First-principles data

[MACE-MPA-0 (machine-learned potential)] CaCs2Cl2I2 in I4/mmm: Hill shear modulus = 6.69 GPa, E_Hill = 17.28 GPa, single-crystal elastic constant C11 = 33.16 GPa, single-crystal elastic constant C12 = 9.56 GPa, single-crystal elastic constant C13 = 5.51 GPa, single-crystal elastic constant C33 = 20.91 GPa
[PET-MAD-S 1.6 (machine-learned potential)] Sn7S2SeTe4 in R3m: Hill shear modulus = 12.54 GPa, E_Hill = 32.77 GPa, single-crystal elastic constant C11 = 65.33 GPa, single-crystal elastic constant C12 = 21.57 GPa, single-crystal elastic constant C13 = 22.61 GPa, single-crystal elastic constant C33 = 24.38 GPa